At the DFT-r2SCAN level, Hf₂NbMoC₄(112̄0) (space group R3m, #160) (6.4 Å film) shows a calculated band gap of 0.00 eV. According to DFT-HSE06, the (001) surface of Sc2TiNbGe2 (space group P-4m2) (7.3 Å film) has a calculated band gap of 0.00 eV. According to HISS, HfTa₃C₂As₂(112̄0) (space group P3m1, #156) (5.0 Å film) has a calculated band gap of 0.00 eV. At the WC level, Hf₂ZrCoCu₂Al₃ (space group Amm2, #38) shows a calculated band gap of 0.00 eV. At the DFT-HSE06 level, MgSc₅Pt₄(101) (space group P4/mmm, #123) (9.8 Å film) shows a calculated band gap of 0.00 eV. According to DFT-HSE06, In₄GaAsSb₄ (space group Imm2, #44) has a calculated band gap of 0.16 eV. According to EV93, Mg₃CdHf₄Bi₄ (space group Amm2, #38) has a calculated band gap of 0.00 eV. According to DFT-PBEsol, YMoAs3 (space group P21/m) has a calculated band gap of 0.00 eV. At the HSEsol level, Ti₄SiC₂ (space group Cmcm, #63) shows a calculated band gap of 0.00 eV. According to rev-vdW-DF2, the (001) surface of YAl (space group Cmcm) (6.6 Å film) has a calculated band gap of 0.00 eV. According to TM, IrNiSi (space group P4/nmm, #129) has a calculated band gap of 0.00 eV. At the v2-sregTM level, Sr₂Cu₃Al₆(101̄0) (space group P6̄2m, #189) (13.4 Å film) shows a calculated band gap of 0.00 eV. At the DFT-HSE06 level, Co₄Pt₅Ni(110) (space group P4/mmm, #123) (7.5 Å film) shows a calculated band gap of 0.00 eV. According to DFT-r2SCAN, Ga₃Al₂NP₄(010) (space group Cm, #8) (3.7 Å film) has a calculated band gap of 2.66 eV. At the DFT-PBEsol level, Gd2S3-type yttrium oxide shows a calculated band gap of 2.67 eV. Experiment gives Y2O3 (cubic, Ia-3) a band gap of 5.6 eV. At the DFT-HSE06 level, TaMn₂Fe₂Cd (space group C2, #5) shows a calculated band gap of 0.00 eV.